DFT results

| Crystal | Space group | Method | Remark | Longitudinal sound velocity v_l (polycrystalline) [km/s] | Polycrystalline shear wave velocity [km/s] | Debye temperature from elastic constants [K] |
|---|---|---|---|---|---|---|
| cubic intermetallic Pt7Ag | Fm-3m, #225 | GGA-PBEsol | - | 4.306 | 2.007 | 272.0 |
| antiperovskite Co3CuN | - | LDA | doubtful | 6.660 | 3.477 | 546.3 |
| cubic RbVN2 (rubidium vanadium nitride) | Fd-3m, #227 | PET-OMat-S+D3(BJ) (machine-learned potential) | - | 6.365 | 3.016 | 387.3 |
| cubic intermetallic CaZn | Pm-3m, #221 | PET-OMat-S (machine-learned potential) | - | 4.104 | 2.478 | 278.7 |
| monoclinic In5P2As2Sb | C2, #5 | r²SCAN | - | 4.300 | 2.367 | 257.0 |
| Au7Pb | Fm-3m | PET-OMat-S (machine-learned potential) | - | 2.503 | 0.325 | 41.33 |
| cubic intermetallic Pt7Ni | Fm-3m, #225 | EAM (force field) | - | 4.312 | 1.899 | 261.9 |
| TaRu7 | Fm-3m | GFN1-xTB (tight binding) | - | 5.916 | 3.509 | 479.2 |
| monoclinic MnReB8 (manganese rhenium boride) | P2/m, #10 | GGA-PBEsol | - | 9.165 | 5.679 | 945.0 |
| cubic uranium trisilicide | Pm-3m, #221 | CHGNet 0.3.0 (machine-learned potential) | - | 5.253 | 2.383 | 315.4 |
| orthorhombic intermetallic FeCoPtAu5 | Pmm2, #25 | r²SCAN | - | 3.469 | 1.306 | 175.1 |
| cubic intermetallic Ta2CrMn | Fm-3m, #225 | SevenNet-l3i5 (machine-learned potential) | - | 4.754 | 1.525 | 211.1 |